Computed values

monoclinic hafnia, C incorporated on the O sublattice, O sublattice position coordinated by 3 Hf atoms, mean separation 2.08 Å, total spin magnetization 1 μB (charge state +1), 0 μB (charge state 0), metastable state of the 0 defect by HSE06 (remark: it has rearranged away from the named sites; one charge is never the lowest (negative U); the carrier changes its orbital on the way; the host also self-traps holes; such barriers missed their lab check, and real ones can be far lower) => Marcus capture barrier (hole capture at charge 0) 0.70 eV
silicon, defect pair of Sn on a lattice site and a H interstitial, total magnetization (μB): 0 for q = +1, 1 for q = 0, metastable minimum for q = +1 by HSE06 (remark: one charge is never the lowest (negative U); other motions may carry the capture; such barriers missed their lab check, and real ones can be far lower) => Marcus capture barrier (electron capture at charge +1) 1.72 eV
4H-silicon carbide, Os incorporated on the Si sublattice, Si k-site, spin moment 1 μB at q = +1, 0 μB at q = 0, not the ground-state structure at q = 0 but a metastable one by HSE06 (remark: such barriers missed their lab check, and real ones can be far lower) => Marcus capture barrier (hole capture at charge 0) 0.77 eV
germanium, Ag on a lattice site, total magnetic moment 1 μB for q = -2 and 0 μB for q = -3 by r2SCAN (remark: one charge would lose its carrier to a band; the carrier changes its orbital on the way; such barriers missed their lab check, and real ones can be far lower) => Marcus capture barrier (electron capture at charge -2) 0.28 eV, Marcus capture barrier (hole capture at charge -3) 1.52 eV
aluminum nitride, Si incorporated on the N sublattice, total magnetic moment 1 μB for q = +4 and 2 μB for q = +3 by HSE06 (remark: it has rearranged away from the named sites; one charge is never the lowest (negative U); an unsure charge correction; one vibration describes it poorly; such barriers missed their lab check, and real ones can be far lower) => Marcus capture barrier (electron capture at charge +4) 1.25 eV, classical capture barrier from the configuration-coordinate curves (hole capture at charge +3) 0.02 eV, Marcus capture barrier (hole capture at charge +3) 0.04 eV
wurtzite GaN in P63mc, interstitial Mo, net spin 0 μB at charge +4 and 1 μB at charge +3, in a metastable form at charge +3 by HSE06 (remark: such barriers missed their lab check, and real ones can be far lower) => Marcus capture barrier (electron capture at charge +4) 0.40 eV, classical capture barrier from the configuration-coordinate curves (hole capture at charge +3) 0.00 eV, Marcus capture barrier (hole capture at charge +3) 0.00 eV
β-gallium(III) oxide, defect pair of the O vacancy and the O vacancy, O sites with 3 Ga ligands, mean bond length 1.91 Å, and 3 Ga ligands, mean bond length 1.87 Å, net spin moment 0 μB when the charge is +2 and 1 μB when it is +1 by DD-r2SCAN (remark: one charge is never the lowest (negative U); the host also self-traps holes; from an extrapolated curve; such barriers missed their lab check, and real ones can be far lower) => Marcus capture barrier (hole capture at charge +1) 1.57 eV
monoclinic zirconium dioxide, Os incorporated on the Zr sublattice, total magnetic moment 2 μB for q = +2 and 3 μB for q = +1 by HISS (remark: a lower electronic state was found; the carrier changes its orbital on the way; the host also self-traps holes; such barriers missed their lab check, and real ones can be far lower) => Marcus capture barrier (hole capture at charge +1) 0.00 eV
low quartz (silica), Pb incorporated on the Si sublattice, total magnetic moment 1 μB for q = -1 and 0 μB for q = -2 by HSE06 (remark: other motions may carry the capture; one vibration describes it poorly; such barriers missed their lab check, and real ones can be far lower) => Marcus capture barrier (electron capture at charge -1) 0.14 eV
CuAu-I ordered InGaAs$_{2}$, In-on-As antisite defect, total magnetic moment 1 μB for q = +1 and 0 μB for q = 0 by r2SCAN (remark: from an extrapolated curve; such barriers missed their lab check, and real ones can be far lower) => Marcus capture barrier (electron capture at charge +1) 0.01 eV, Marcus capture barrier (hole capture at charge 0) 0.01 eV
InGaZnO4 in P2/m, vacancy of Zn, with its cations ordered, net spin 1 μB at charge -1 and 0 μB at charge -2 by r2SCAN (remark: one charge is never the lowest (negative U); from an extrapolated curve; such barriers missed their lab check, and real ones can be far lower) => Marcus capture barrier (electron capture at charge -1) 0.53 eV, classical capture barrier from the configuration-coordinate curves (hole capture at charge -2) 0.02 eV, Marcus capture barrier (hole capture at charge -2) 0.01 eV
zinc-blende SiGe in F-43m, Si vacancy, ordered compound, not a random alloy, M$_{tot}$(q = 0) = 2 μB, M$_{tot}$(q = -1) = 3 μB, q = 0 in a local, not global, energy minimum by DD-r2SCAN (remark: the spin is unsure; such barriers missed their lab check, and real ones can be far lower) => Marcus capture barrier (electron capture at charge 0) 1.31 eV, Marcus capture barrier (hole capture at charge -1) 0.16 eV
beta-silicon nitride, Hg incorporated on the Si sublattice, total magnetic moment 2 μB for q = 0 and 1 μB for q = -1 by DD-r2SCAN (remark: such barriers missed their lab check, and real ones can be far lower) => Marcus capture barrier (hole capture at charge -1) 0.19 eV
bixbyite indium(III) oxide, O vacancy, total magnetic moment 0 μB for q = +2 and 1 μB for q = +1 by r2SCAN (remark: one charge would lose its carrier to a band; the host also self-traps holes; from an extrapolated curve; such barriers missed their lab check, and real ones can be far lower) => Marcus capture barrier (hole capture at charge +1) 1.19 eV
hexagonal lanthana, Zn incorporated on the La sublattice, total magnetic moment 1 μB for q = -2 and 0 μB for q = -3 by DD-r2SCAN (remark: one charge is never the lowest (negative U); the host also self-traps holes; such barriers missed their lab check, and real ones can be far lower) => Marcus capture barrier (hole capture at charge -3) 2.12 eV